Na2YInI6 [R3] | PET-OMat-S (machine-learned potential) | G_VRH 4.69 GPa | VRH Young's modulus 12.47 GPa | single-crystal elastic constant C11 17.93 GPa | single-crystal elastic constant C12 9.04 GPa | single-crystal elastic constant C13 9.39 GPa | single-crystal elastic constant C33 18.37 GPa